First-principles data

We ran DD-PBE0 on HSE06 geometries on Ge on La's site next to Y on La's site in hexagonal La2O3 (P-3m1) (charge 0, spin 1/2, about Cs symmetry, nucleus: Y with 7 O at 2.24 to 2.55 Å, part of the defect, 3.41 Å from the atom with the most spin) (remark: this charge is never the stable one) and found that its ∫(ρ↑ − ρ↓) dV over the atom's Voronoi cell is 0.004 electrons.